| Crystal | System | Functional | Remark | Lowest segregation energy relative to an interstitial site in bulk NiSi2 (negative = favored) [eV] |
|---|---|---|---|---|
| interstitial H at the metastable form of the coincidence interface of Si-terminated NiSi2(111) with N-terminated TiN(111) | solute coverage 1 atom per 0.88 nm², 7:12 coincidence cell, 10.9° rotation, TiN strained -2.8% and -2.8% | DFT-PBEsol | not checked against measurements; an idealized interface, with no sites tried inside the TiN; the clean interface may be only metastable | -1.58 |
| interstitial C at the Σ3 (111)[1-10] symmetric tilt grain boundary in fluorite NiSi2 | one solute atom per 0.88 nm² | DFT-r2SCAN | not checked against measurements | -1.12 |